HSE06 ΔSCF on r2SCAN geometries run on indium gallium zinc oxide InGaZnO4 (space group P2/m), vacancy–vacancy complex (Va_{O}–Va_{O}), Ga and Zn ordered in rows, charge 0, on the O site with 2 Ga at 1.88 to 2.15 Å and 2 Zn at 1.97 Å, atom: Ga with 3 O at 1.90 to 1.95 Å, 1.6 Å from the defect (remark: such values missed their lab check, which had only other elements) finished: Ga 2p XPS chemical shift relative to the defect-free host = -0.36 eV